Computed values

orthorhombic Cd₅P₂I₄ (#21) / r²SCAN+rVV10 / density ρ: 5.09 g/cm3 / E_compound − E_competing phases: 33 meV/atom / cohesive energy per atom: 2.20 eV atom⁻¹
triclinic Ca₄CoHf₅Ti₅TaO₂₈ (#1) / r²SCAN+rVV10 (remark: the magnetic order is undecided) / magnetization M: 0.09 μB per atom
monoclinic KPb₂MgZnV₃O₁₂ (#9) / r²SCAN+U / incompressibility: 85 GPa
Al2B5 (C2/m), spin-orbit: if heavy / anisotropic Eliashberg theory in r²SCAN / anisotropic Migdal–Eliashberg critical temperature Tc (r²SCAN, SOC-corrected where applicable): 1.3 K
tetragonal KNaTaWO₆ (#100) / r2SCAN / lowest principal value of ρe-ph at 300 K from the r2SCAN functional: 18.45 μΩ-cm
orthorhombic K₂Mg₃Te₄ (#21) / r2SCAN / electronic part of the relative permittivity at the r²SCAN level: 4.60
rhombohedral Cs₃Bi₂V₃O₁₂ (#167) / r2SCAN / density ρ: 4.61 g/cm3 / cohesive energy per atom: 4.96 eV atom⁻¹
rhombohedral MgAlAsSe (#160), temperature: 300, grain: 20 / Boltzmann equation in r²SCAN / average κL at 300 K (BTE, r2SCAN): 29.64 W m⁻¹ K⁻¹ / 300 K lattice thermal conductivity (LTC) in the lowest-κ direction from r2SCAN Boltzmann transport calculations: 22.67 W m⁻¹ K⁻¹ / max/min LTC anisotropy at 300 K (DFT-r2SCAN + BTE): 1.46 / ⟨Γ/ω⟩ (phonon BTE, r2SCAN, 300 K): 0.49 % / wave-like tunneling fraction of the lattice thermal conductivity at 300 K from the Boltzmann transport equation with r2SCAN: 0.20 % / r²SCAN κl,avg at T = 300 K and grain size d = 20 nm: 5.6 W m⁻¹ K⁻¹
(101)-oriented tetragonal ZnGa₂TiN₄ surface (#121) / r2SCAN / specific surface energy: 2.15 J/m2
cubic VMnRuRh (#216) / r2SCAN / ΔEf: -0.37 eV atom⁻¹
monoclinic Na₂CuAl₃Se₆ (#15) / r2SCAN / G: 17 GPa / Young's modulus: 43 GPa
(011̄2)-oriented rhombohedral NiPtO₃ surface (#161) / r²SCAN+U (remark: may be polar) / specific surface energy: 1.63 J/m2